Q: What does r2SCAN give for MgO (Fm-3m, no. 225) (under (110)[001] shear, all other stress components relaxed)?
A: The length of the most stretched Mg–O bond at 17.5% shear strain is 2.122 angstrom, the length of the most stretched Mg–O bond at 21% shear strain is 2.134 angstrom, the length of the most stretched Mg–O bond at 24.5% shear strain is 2.150 angstrom and the length of the most stretched Mg–O bond at 28% shear strain is 2.172 angstrom.